DFT results

Within LAK on r²SCAN geometries, an O atom (bonded to 1 In, 2 Ga and 1 Zn at 1.83 to 2.46 Å) in low-density amorphous InGaZnO4 (5.53 g/cm³) (sample 6, generated by quenching, no defect introduced) (remark: such values missed their lab check; a learned potential made the glass) is found to have a ¹⁷O NMR quadrupolar coupling parameter C_Q of 4.20 MHz.